Simulation summary

At the r2SCAN level, Nb₃Sr₄O₁₀ in No. 139 (remark: metallic, and in good metals electrons carry most of the heat) shows a K/G of 2.11, a longitudinal elastic wave velocity (vl) of 6.91 km s⁻¹, a sound velocity vT (shear mode) of 3.73 km s⁻¹, a mean acoustic wave velocity of 4.16 km s⁻¹, a ΘD of 517 K and a minimum lattice thermal conductivity of 1.4 W/m·K.